Relaxed structures from a DFT study of interstitial Be at the perfect basal screw dislocation in GaN (P63mc)

They can include metastable forms and reference structures, such as a clean host or a free molecule. Learned potentials proposed many of the starting structures, and made any amorphous part.

The defect in the dipole's cell (BeGa288N288, charge -2), relaxed in r2SCAN:
577
Lattice="16.6421 -15.5336 1.5917 16.5744 15.5336 -1.592 0 0 12.7345" pbc="T T T"
N 23.272 7.443 -0.712
Ga 10.382 8.051 -0.602
N 21.415 4.917 -0.458
N 12.222 7.437 -0.46
Ga 21.438 8.095 -0.537
N 21.438 10.048 -0.505
Ga 12.237 10.654 -0.452
Ga 12.225 5.489 -0.415
Ga 17.742 5.513 -0.351
N 17.742 7.463 -0.421
Ga 15.903 8.092 -0.399
N 15.907 10.042 -0.388
Ga 17.744 10.686 -0.394
N 15.907 4.867 -0.329
N 17.742 12.636 -0.312
Ga 15.905 13.269 -0.273
N 12.204 2.263 -0.197
N 17.731 2.283 -0.185
Ga 15.896 2.917 -0.174
N 15.928 -0.314 0.109
Ga 17.756 0.336 0.068
Ga 12.236 0.317 0.163
N 3.86 2.282 0.216
Ga 29.735 2.911 0.212
N 17.769 -2.895 0.305
Ga 15.928 -2.263 0.279
N 12.244 -2.919 0.374
Ga 21.457 -2.222 0.383
N 10.429 -0.324 0.365
N 26.036 2.236 0.396
Ga 10.411 -2.267 0.52
N 10.404 -5.498 0.642
Ga 7.608 2.905 0.567
N 7.611 4.86 0.627
Ga 26.044 5.477 0.622
Ga 23.326 -4.803 0.738
N 23.349 -2.759 0.809
Ga 6.703 -4.845 0.924
N 24.223 4.829 0.942
Ga 24.204 8.084 0.858
N 27.045 -5.539 0.988
N 6.69 -2.891 0.955
Be 23.945 -0.921 1.031
Ga 24.215 2.838 0.974
Ga 9.443 5.483 0.98
N 9.437 7.439 0.981
N 20.503 7.469 1.07
Ga 13.144 8.075 1.141
N 13.153 10.023 1.146
Ga 20.509 10.684 1.105
Ga 4.857 -2.265 1.174
Ga 27.064 -2.298 1.155
N 9.392 2.25 1.24
N 13.151 4.855 1.198
N 18.669 4.877 1.243
Ga 20.505 5.522 1.151
N 14.984 7.45 1.193
Ga 18.666 8.1 1.164
N 18.668 10.049 1.187
Ga 14.989 10.672 1.211
N 28.894 -2.935 1.254
Ga 6.644 0.357 1.315
N 20.498 2.293 1.295
Ga 14.985 5.5 1.252
N 14.996 12.62 1.307
Ga 18.665 13.273 1.288
N 27.139 -0.362 1.398
N 4.837 -0.315 1.397
N 14.97 2.271 1.43
Ga 13.135 2.907 1.384
Ga 18.664 2.924 1.381
N 32.542 -0.315 1.484
Ga 1.154 0.333 1.496
Ga 28.916 0.315 1.498
Ga 20.592 0.358 1.608
N 15 -13.259 1.74
N 18.736 -0.3 1.663
Ga 14.998 0.323 1.68
Ga 18.68 -12.606 1.763
N 13.175 -0.323 1.768
N 28.834 2.261 1.809
Ga 4.795 2.931 1.849
N 18.697 -10.655 1.919
Ga 15.009 -10.03 1.926
N 15.006 -2.909 1.885
Ga 13.168 -2.271 1.938
Ga 18.704 -2.249 1.88
Ga 9.44 0.319 1.947
N 13.174 -10.675 1.988
Ga 20.534 -10.015 2.007
N 15.007 -8.08 1.991
Ga 18.694 -7.433 2.01
N 18.703 -5.482 1.991
Ga 15.007 -4.857 1.982
N 20.546 -2.886 1.988
N 6.588 2.248 2.033
Ga 26.995 2.892 1.977
N 20.535 -8.064 2.099
Ga 13.164 -7.45 2.055
N 13.171 -5.501 2.063
Ga 20.54 -4.841 2.075
N 9.466 -8.098 2.224
Ga 9.472 -4.856 2.245
N 9.462 -2.907 2.153
N 26.996 4.841 2.176
Ga 6.663 5.489 2.211
Ga 24.241 -7.452 2.332
N 24.26 -5.48 2.336
N 7.635 -5.493 2.492
Ga 7.64 -2.252 2.535
N 24.482 -0.571 2.454
Ga 23.284 5.485 2.531
N 23.272 7.443 2.47
Ga 26.142 -4.945 2.587
Ga 24.389 -2.483 2.608
N 10.389 4.848 2.607
Ga 10.38 8.05 2.599
Ga 21.438 8.096 2.645
N 26.203 -3.017 2.73
N 23.233 2.18 2.68
N 21.441 4.867 2.732
N 12.222 7.435 2.726
N 21.439 10.048 2.679
Ga 12.233 10.649 2.74
N 3.925 -2.898 2.766
N 7.686 -0.311 2.75
Ga 10.374 2.902 2.829
Ga 12.223 5.487 2.769
Ga 17.742 5.509 2.829
N 17.742 7.459 2.761
Ga 15.903 8.09 2.785
N 15.908 10.04 2.8
Ga 17.746 10.683 2.791
Ga 29.804 -2.28 2.877
Ga 21.436 2.911 2.859
N 15.906 4.865 2.854
N 17.744 12.633 2.874
Ga 15.909 13.267 2.916
Ga 3.905 0.345 3.039
Ga 26.148 0.261 2.998
N 12.203 2.261 2.983
N 17.728 2.276 2.987
Ga 15.895 2.914 3.004
N 2.08 -0.311 3.063
N 29.826 -0.334 3.071
Ga 31.637 0.325 3.108
Ga 17.774 0.33 3.225
N 17.758 -13.254 3.333
Ga 15.926 -12.616 3.345
N 15.939 -0.315 3.279
N 21.475 -0.334 3.307
Ga 12.232 0.316 3.341
N 3.86 2.281 3.401
Ga 29.755 2.913 3.405
N 15.935 -10.666 3.504
Ga 17.772 -10.023 3.516
N 17.771 -2.899 3.476
Ga 15.931 -2.265 3.457
N 10.425 -0.325 3.545
Ga 23.272 0.332 3.531
N 21.461 -10.649 3.603
Ga 12.25 -10.039 3.606
N 17.771 -8.072 3.594
Ga 15.93 -7.442 3.582
N 15.935 -5.492 3.575
Ga 17.772 -4.85 3.571
N 12.242 -2.92 3.554
Ga 21.468 -2.279 3.599
N 26.033 2.213 3.567
N 12.24 -8.087 3.656
Ga 21.457 -7.453 3.714
N 21.457 -5.503 3.689
Ga 12.241 -4.866 3.659
Ga 10.41 -2.267 3.702
Ga 10.398 -7.453 3.799
N 10.404 -5.501 3.823
Ga 7.608 2.902 3.752
N 7.611 4.855 3.813
Ga 26.055 5.488 3.8
N 23.302 -8.085 3.901
Ga 23.295 -4.924 3.937
N 23.261 -2.987 4.01
Ga 24.205 8.091 4.038
Ga 6.704 -4.844 4.106
N 6.691 -2.891 4.138
Ga 24.233 2.894 4.143
N 24.223 4.844 4.115
N 27.041 -5.541 4.202
Ga 9.445 5.474 4.167
N 9.438 7.425 4.17
N 20.502 7.462 4.246
Ga 20.503 5.511 4.321
Ga 13.142 8.078 4.327
Ga 18.665 8.097 4.345
N 13.152 10.025 4.336
Ga 20.509 10.686 4.287
Ga 4.858 -2.265 4.357
Ga 27.079 -2.298 4.368
N 9.393 2.248 4.425
N 13.147 4.856 4.383
N 18.663 4.875 4.424
Ga 14.98 5.501 4.433
N 14.981 7.451 4.376
N 18.67 10.047 4.371
Ga 14.986 10.674 4.396
N 28.898 -2.94 4.45
Ga 6.644 0.356 4.499
N 20.467 2.272 4.481
N 14.991 12.623 4.494
Ga 18.667 13.273 4.473
N 27.097 -0.36 4.56
N 4.837 -0.315 4.581
N 14.963 2.27 4.606
Ga 13.13 2.909 4.565
Ga 18.644 2.924 4.558
N 32.552 -0.318 4.682
Ga 1.16 0.333 4.687
Ga 28.888 0.315 4.676
Ga 14.986 0.321 4.846
Ga 20.5 0.337 4.831
N 15.015 -13.261 4.93
Ga 18.679 -12.609 4.947
N 13.167 -0.325 4.943
N 18.677 -0.315 4.852
N 28.828 2.262 4.989
Ga 4.795 2.929 5.035
N 18.694 -10.658 5.104
Ga 15.015 -10.03 5.11
N 15.004 -2.912 5.061
Ga 13.166 -2.272 5.117
Ga 18.683 -2.265 5.066
Ga 9.441 0.318 5.13
N 13.183 -10.673 5.175
Ga 20.532 -10.023 5.196
N 15.009 -8.08 5.174
Ga 13.167 -7.449 5.239
Ga 18.691 -7.44 5.195
N 13.17 -5.5 5.246
N 18.691 -5.49 5.176
Ga 15.006 -4.859 5.163
N 20.516 -2.904 5.182
N 6.589 2.246 5.219
Ga 26.994 2.898 5.15
N 20.529 -8.075 5.293
Ga 20.529 -4.856 5.262
N 9.463 -2.906 5.335
N 24.319 -0.331 5.304
N 9.467 -8.091 5.406
Ga 9.473 -4.854 5.427
N 26.998 4.849 5.354
Ga 6.663 5.485 5.399
Ga 24.245 -7.473 5.528
N 24.257 -5.524 5.528
Ga 24.257 -2.258 5.56
N 23.268 7.457 5.647
N 7.637 -5.49 5.674
Ga 7.641 -2.252 5.718
Ga 23.269 5.505 5.706
Ga 26.091 -4.88 5.764
N 23.188 2.249 5.828
N 10.389 4.846 5.795
Ga 10.371 8.075 5.773
Ga 21.432 8.101 5.822
N 3.926 -2.897 5.949
N 26.08 -2.931 5.886
N 7.688 -0.312 5.934
N 21.424 4.886 5.913
N 12.212 7.445 5.91
N 17.739 7.463 5.942
N 21.438 10.051 5.861
Ga 12.216 10.665 5.918
Ga 10.375 2.901 6.016
Ga 21.391 2.935 6.035
N 15.898 4.868 6.036
Ga 12.219 5.494 5.953
Ga 17.733 5.514 6.007
Ga 15.901 8.093 5.968
N 15.908 10.042 5.983
Ga 17.745 10.685 5.972
Ga 29.8 -2.274 6.066
Ga 26.049 0.311 6.115
N 17.743 12.635 6.056
Ga 15.908 13.271 6.098
Ga 3.907 0.346 6.225
N 12.205 2.26 6.168
N 17.702 2.279 6.163
Ga 15.875 2.919 6.183
N 2.084 -0.311 6.252
N 29.804 -0.327 6.251
Ga 31.622 0.326 6.292
Ga 17.705 0.332 6.395
N 17.762 -13.254 6.522
Ga 15.931 -12.615 6.536
N 15.89 -0.321 6.454
N 21.419 -0.319 6.477
Ga 12.234 0.315 6.524
Ga 15.916 -2.269 6.639
Ga 23.213 0.385 6.627
N 3.861 2.282 6.588
Ga 29.747 2.914 6.59
N 15.937 -10.666 6.692
Ga 17.773 -10.024 6.702
N 12.245 -2.918 6.738
N 17.751 -2.911 6.658
N 10.427 -0.324 6.729
N 25.997 2.255 6.728
N 21.46 -10.653 6.79
Ga 12.253 -10.035 6.788
N 12.241 -8.084 6.839
N 17.768 -8.075 6.78
Ga 15.927 -7.443 6.767
N 15.927 -5.495 6.76
Ga 12.243 -4.864 6.843
Ga 17.763 -4.857 6.755
Ga 21.447 -2.268 6.778
Ga 21.465 -7.446 6.897
N 21.47 -5.495 6.868
Ga 10.411 -2.266 6.885
Ga 7.611 2.904 6.939
Ga 10.401 -7.445 6.981
N 10.405 -5.495 7.005
N 7.612 4.857 7
Ga 26.055 5.506 6.976
N 23.3 -8.094 7.093
Ga 23.305 -4.852 7.079
N 23.276 -2.899 7.098
Ga 24.203 8.096 7.221
Ga 6.704 -4.842 7.289
N 6.692 -2.89 7.322
Ga 24.197 2.956 7.284
N 24.22 4.896 7.279
Ga 9.443 5.485 7.346
N 9.431 7.439 7.345
N 27.02 -5.507 7.366
N 20.497 7.478 7.426
Ga 4.859 -2.264 7.541
Ga 27.025 -2.264 7.515
Ga 20.484 5.534 7.498
Ga 13.139 8.085 7.507
Ga 18.659 8.105 7.528
N 13.146 10.034 7.509
Ga 20.508 10.688 7.47
N 28.858 -2.92 7.622
N 9.395 2.248 7.611
N 20.421 2.288 7.649
N 13.146 4.858 7.565
N 18.648 4.885 7.604
Ga 14.978 5.504 7.618
N 14.979 7.455 7.559
N 18.667 10.053 7.554
Ga 14.982 10.678 7.576
N 27.029 -0.322 7.696
Ga 6.647 0.357 7.683
Ga 18.609 2.936 7.734
N 14.982 12.628 7.671
Ga 18.666 13.275 7.655
N 4.84 -0.315 7.766
Ga 28.842 0.321 7.843
N 14.963 2.272 7.796
Ga 13.129 2.91 7.751
N 32.545 -0.315 7.863
Ga 1.155 0.336 7.869
N 18.581 -0.324 8.003
Ga 14.98 0.322 8.039
Ga 20.38 0.345 7.951
N 15.008 -13.259 8.114
Ga 18.682 -12.606 8.135
N 13.162 -0.324 8.132
Ga 18.669 -2.267 8.241
N 28.803 2.268 8.168
Ga 4.798 2.935 8.219
N 18.697 -10.655 8.29
Ga 15.014 -10.029 8.296
Ga 15.005 -4.859 8.349
N 15.001 -2.911 8.251
N 20.502 -2.925 8.35
Ga 13.164 -2.271 8.304
Ga 9.444 0.319 8.316
Ga 26.967 2.908 8.32
N 13.18 -10.672 8.36
Ga 20.534 -10.015 8.381
N 15.007 -8.079 8.36
Ga 13.166 -7.447 8.424
Ga 18.69 -7.44 8.38
N 13.169 -5.499 8.431
N 18.688 -5.493 8.359
Ga 20.527 -4.862 8.435
N 24.275 -0.293 8.386
N 6.59 2.248 8.404
N 20.533 -8.064 8.479
N 9.465 -2.903 8.52
N 26.988 4.855 8.534
N 9.469 -8.077 8.587
Ga 9.474 -4.851 8.611
Ga 6.666 5.499 8.581
Ga 24.238 -7.443 8.703
N 24.243 -5.483 8.695
Ga 24.237 -2.217 8.676
N 23.264 7.469 8.83
N 7.636 -5.485 8.857
Ga 26.083 -4.851 8.939
Ga 7.642 -2.252 8.903
N 23.156 2.38 8.895
Ga 23.259 5.518 8.885
Ga 10.373 8.072 8.945
N 10.388 4.853 8.976
Ga 21.429 8.107 9.007
N 21.436 10.056 9.045
N 3.926 -2.895 9.132
N 26.061 -2.898 9.061
N 7.69 -0.311 9.118
N 21.404 4.923 9.089
Ga 12.221 5.494 9.137
N 12.213 7.445 9.091
N 17.739 7.467 9.128
Ga 12.22 10.669 9.095
Ga 29.787 -2.268 9.233
Ga 10.375 2.906 9.2
Ga 21.354 2.982 9.182
N 15.899 4.869 9.22
Ga 17.733 5.518 9.196
Ga 15.9 8.095 9.151
N 15.906 10.045 9.163
Ga 17.744 10.688 9.156
N 17.74 12.637 9.238
Ga 25.995 0.339 9.274
Ga 15.904 13.272 9.276
N 2.083 -0.31 9.432
N 29.781 -0.32 9.415
Ga 3.907 0.347 9.407
N 12.205 2.263 9.355
N 17.71 2.281 9.36
Ga 15.88 2.919 9.374
N 21.223 -0.349 9.521
Ga 31.607 0.327 9.467
Ga 17.71 0.331 9.595
Ga 23.002 0.488 9.562
N 17.759 -13.252 9.705
Ga 15.927 -12.614 9.719
N 15.894 -0.319 9.65
Ga 12.236 0.317 9.714
N 17.757 -2.904 9.849
Ga 15.917 -2.267 9.827
N 3.861 2.283 9.769
Ga 29.733 2.913 9.768
N 15.936 -10.665 9.877
Ga 17.772 -10.021 9.888
N 15.93 -5.492 9.946
Ga 17.768 -4.853 9.94
N 12.245 -2.917 9.925
Ga 21.424 -2.242 9.928
N 10.429 -0.323 9.916
N 25.969 2.261 9.906
N 21.464 -10.644 9.974
Ga 12.247 -10.034 9.971
N 12.239 -8.083 10.023
N 17.77 -8.071 9.968
Ga 15.928 -7.441 9.952
Ga 12.243 -4.863 10.029
Ga 21.468 -7.428 10.082
N 21.475 -5.472 10.055
Ga 10.411 -2.266 10.071
Ga 7.61 2.907 10.121
Ga 10.399 -7.442 10.167
N 10.405 -5.492 10.191
N 7.612 4.861 10.18
Ga 26.046 5.505 10.159
N 23.304 -8.074 10.275
Ga 23.306 -4.819 10.254
N 23.293 -2.837 10.275
Ga 24.171 2.957 10.425
Ga 24.2 8.088 10.41
N 27.026 -5.513 10.527
Ga 6.703 -4.843 10.474
N 6.692 -2.889 10.506
N 24.212 4.902 10.453
Ga 9.441 5.491 10.527
N 9.43 7.449 10.524
N 20.498 7.485 10.616
Ga 4.859 -2.265 10.725
Ga 27.037 -2.259 10.685
N 13.149 4.857 10.748
Ga 20.489 5.543 10.692
N 14.982 7.453 10.743
Ga 13.142 8.081 10.688
Ga 18.66 8.107 10.714
N 13.15 10.03 10.687
N 18.665 10.055 10.737
Ga 20.508 10.686 10.657
N 28.867 -2.915 10.798
N 9.393 2.251 10.793
N 20.463 2.295 10.84
N 18.656 4.884 10.79
Ga 14.983 5.503 10.804
Ga 14.985 10.678 10.758
Ga 18.664 13.274 10.837
N 4.839 -0.314 10.948
N 27 -0.312 10.87
Ga 6.647 0.357 10.866
Ga 13.134 2.909 10.937
Ga 18.636 2.934 10.925
N 14.987 12.627 10.853
N 32.541 -0.314 11.035
Ga 1.153 0.335 11.048
Ga 28.834 0.322 11.013
N 14.969 2.272 10.986
Ga 20.426 0.342 11.132
N 18.622 -0.315 11.213
Ga 14.993 0.324 11.236
N 14.996 -13.258 11.294
Ga 18.683 -12.604 11.317
N 13.171 -0.322 11.322
N 28.793 2.266 11.348
N 15.006 -2.908 11.44
Ga 18.676 -2.26 11.43
Ga 4.797 2.934 11.4
N 13.173 -10.673 11.542
N 18.699 -10.652 11.474
Ga 15.009 -10.029 11.479
N 15.006 -8.079 11.544
N 18.701 -5.48 11.546
Ga 15.006 -4.857 11.535
N 20.525 -2.889 11.542
Ga 13.167 -2.27 11.491
Ga 9.443 0.32 11.5
Ga 26.95 2.9 11.505
Ga 20.536 -10.007 11.563
Ga 13.164 -7.448 11.609
Ga 18.695 -7.431 11.564
N 13.17 -5.499 11.616
Ga 20.538 -4.838 11.624
N 6.59 2.248 11.585
N 20.538 -8.053 11.662
N 9.463 -2.905 11.705
N 26.978 4.847 11.717
N 9.467 -8.078 11.771
Ga 9.472 -4.855 11.797
Ga 6.665 5.498 11.761
Ga 24.236 -7.425 11.887
N 24.246 -5.446 11.886
Ga 24.344 -2.35 11.861
Ga 23.099 0.548 11.86
N 7.634 -5.49 12.043
Ga 26.122 -4.898 12.123
Ga 7.641 -2.252 12.087
N 23.232 2.447 12.15
Ga 23.281 5.478 12.091
N 26.145 -2.972 12.243
N 10.388 4.855 12.157
N 3.924 -2.896 12.316
N 7.688 -0.311 12.302
Ga 29.793 -2.27 12.416
N 24.533 -0.523 12.4
Ga 10.374 2.906 12.381
Ga 21.394 2.977 12.39
N 2.08 -0.31 12.612
N 29.789 -0.321 12.586
Ga 3.905 0.346 12.589
Ga 26.192 0.32 12.596
Ga 31.615 0.326 12.643
N 21.471 -0.285 12.747
N 17.756 -13.252 12.885
Ga 15.924 -12.614 12.897
N 15.936 -10.665 13.057
Ga 17.771 -10.019 13.069
N 17.77 -8.069 13.147
Ga 15.929 -7.44 13.134
N 15.935 -5.49 13.128
Ga 17.771 -4.846 13.126
N 21.465 -10.646 13.154
Ga 12.239 -10.039 13.155
N 12.237 -8.087 13.207
N 21.494 -5.451 13.242
Ga 12.242 -4.865 13.212
Ga 21.474 -7.42 13.266
Ga 10.396 -7.45 13.354
N 23.306 -8.075 13.451
